Simulation summary

DFT (PBEsol) run on ordered NiS0.5Te0.5 in R3m, No. 160, (0001) biaxial strain, ε = -3.6% finished: electronic density of states near the Fermi level (within about 0.2 eV) = 0.549 states/eV per atom, average electron speed at the Fermi level = 5.613 10⁵ m/s
DFT (PBE) run on Ag2Ni3Sn2 in C2/m, No. 12 finished: electronic density of states near the Fermi level (within about 0.2 eV) = 0.635 states/eV per atom
DFT-LDA run on LaPt2Ge2 in I4/mmm, No. 139, under 8 GPa pressure finished: electronic density of states near the Fermi level (within about 0.2 eV) = 0.626 states/eV per atom
DFT (PBEsol) run on HfTiSiGe in Pm, -1% biaxial strain in the (001) plane finished: electronic density of states near the Fermi level (within about 0.2 eV) = 0.340 states/eV per atom, strain energy = 2.592 meV atom⁻¹, mean in-plane normal stress in the tension-positive convention = -2.578 GPa
DFT (PBE) run on AgGaHf2O6 in P4/mmm, No. 123 finished: electronic density of states near the Fermi level (within about 0.2 eV) = 0.451 states/eV per atom
DFT-LDA run on Fe2CoNi in P4/mmm, -2.25% biaxial strain in the (001) plane, other dimensions held finished: electronic density of states near the Fermi level (within about 0.2 eV) = 1.262 states/eV per atom, average electron speed at the Fermi level = 2.212 10⁵ m/s, near-EF spin polarization = -76.52 %, maximum local spin moment = 2.606 μ_B
DFT (PBE) run on Zr2TaNb2N5 in Imm2, No. 44, +3% axial strain along [100] at fixed cross-section finished: electronic density of states near the Fermi level (within about 0.2 eV) = 0.395 states/eV per atom, uniaxial tensile stress (negative in compression) = 12.81 GPa
GFN1-xTB (tight binding) run on BP in P63/mmc, No. 194 (remark: doubtful: it relaxed to a cell whose proportions differ from the given one's by over 8%) finished: electronic density of states near the Fermi level (within about 0.2 eV) = 0.455 states/eV per atom, average electron speed at the Fermi level = 8.796 10⁵ m/s, ΔE relative to the WZ phase = 1063 meV atom⁻¹
RPBE run on TiWO5 in Amm2, No. 38, (001) biaxial strain, ε = -1.2% finished: electronic density of states near the Fermi level (within about 0.2 eV) = 0.081 states/eV per atom
optB88-vdW run on ZrW4N5 in I4/m, No. 87, using the ZrTi4N5 cell parameters (remark: doubtful) finished: electronic density of states near the Fermi level (within about 0.2 eV) = 0.349 states/eV per atom
DFT (PBE) run on CoFe in I41/amd, No. 141 finished: electronic density of states near the Fermi level (within about 0.2 eV) = 1.032 states/eV per atom, near-EF spin polarization = -54.35 %, maximum local spin moment = 2.512 μ_B; vs measured: CoFe (Pm-3m): ordered moment = 2.8 μB (for Fe, ordered alloy, approximate, neutron diffraction and magnetization)
AM05 run on SnCdSe2 in P4mm, No. 99 finished: electronic density of states near the Fermi level (within about 0.2 eV) = 0.215 states/eV per atom, average electron speed at the Fermi level = 4.497 10⁵ m/s
LDA (VWN) run on κ-Fe3AlC, under uniaxial strain of +1.5% in the [001] direction finished: electronic density of states near the Fermi level (within about 0.2 eV) = 1.192 states/eV per atom, near-EF spin polarization = -42.38 %, maximum local spin moment = 0.535 μ_B
SCAN run on PtPdGe2 in Pmn21 finished: electronic density of states near the Fermi level (within about 0.2 eV) = 0.257 states/eV per atom
SCAN run on Li2BaGa2 in I4/mmm finished: electronic density of states near the Fermi level (within about 0.2 eV) = 0.354 states/eV per atom
DFT-LDA run on ordered Zr0.5Ti0.5Si2 in Amm2, No. 38 finished: electronic density of states near the Fermi level (within about 0.2 eV) = 0.225 states/eV per atom
DFT (r2SCAN) run on TaCrN2 in Imm2 finished: electronic density of states near the Fermi level (within about 0.2 eV) = 0.345 states/eV per atom, average electron speed at the Fermi level = 2.422 10⁵ m/s, near-EF spin polarization = 87.51 %, maximum local spin moment = 1.443 μ_B
r²SCAN+rVV10 run on NbWSe2Te2 in P3m1, No. 156 finished: electronic density of states near the Fermi level (within about 0.2 eV) = 0.522 states/eV per atom
PBE+D3(BJ) run on ReWS2Se2 in P3m1, No. 156 finished: electronic density of states near the Fermi level (within about 0.2 eV) = 0.492 states/eV per atom
DFT-LDA run on ordered TiSi0.5Ge0.5 in P-6m2, No. 187 (remark: doubtful) finished: electronic density of states near the Fermi level (within about 0.2 eV) = 0.499 states/eV per atom
rev-vdW-DF2 run on Pt3CoGeSi3 in Pm, at 16 GPa finished: electronic density of states near the Fermi level (within about 0.2 eV) = 0.251 states/eV per atom
DFT (r2SCAN) run on Pt3PdGeSi3 in Pm, No. 6, under uniaxial strain of -1% in the [010] direction finished: electronic density of states near the Fermi level (within about 0.2 eV) = 0.238 states/eV per atom, strain energy = 0.688 meV atom⁻¹, uniaxial tensile stress (negative in compression) = -1.446 GPa
LAK run on Cu2GaAl2 in P3m1, No. 156, under 6 GPa pressure finished: electronic density of states near the Fermi level (within about 0.2 eV) = 0.212 states/eV per atom
DFT (PBE) run on ordered Hf0.4Ti0.6N in R-3m, No. 166 finished: electronic density of states near the Fermi level (within about 0.2 eV) = 0.392 states/eV per atom
DFT-LDA run on VTa2NbC4 in Pmm2, -1.5% uniaxial strain along [100] (remark: doubtful: the average over energy may be far from the value at the Fermi level itself, and can even change the other way) finished: electronic density of states near the Fermi level (within about 0.2 eV) = 0.391 states/eV per atom
DFT (PBEsol) run on Pt5RuGe2Si in Pm finished: electronic density of states near the Fermi level (within about 0.2 eV) = 0.544 states/eV per atom
AM05 run on PdSi in P213, No. 198, using the CoSi cell parameters finished: electronic density of states near the Fermi level (within about 0.2 eV) = 0.304 states/eV per atom
DFT (PBEsol) run on Ge3Si2C in Imm2, No. 44 finished: electronic density of states near the Fermi level (within about 0.2 eV) = 0.066 states/eV per atom
DFT (PBE) run on TaVS5 in Pm finished: electronic density of states near the Fermi level (within about 0.2 eV) = 0.208 states/eV per atom
DFT (PBE) run on Ga4Bi3P in P-43m, No. 215, using the Ga4Sb3P cell parameters (remark: doubtful) finished: electronic density of states near the Fermi level (within about 0.2 eV) = 0.062 states/eV per atom
DFT (r2SCAN) run on NbAg3 in Pm-3m, No. 221, using the VAg3 cell parameters finished: electronic density of states near the Fermi level (within about 0.2 eV) = 2.050 states/eV per atom, average electron speed at the Fermi level = 1.859 10⁵ m/s
DFT (PBE) run on Cr2FeRuN in P4/mmm finished: electronic density of states near the Fermi level (within about 0.2 eV) = 1.263 states/eV per atom, Voigt–Reuss–Hill shear modulus = 167.3 GPa, aggregate Young's modulus Y (VRH) = 422.5 GPa, C11 = 566.5 GPa, C12 = 162.0 GPa, C13 = 162.6 GPa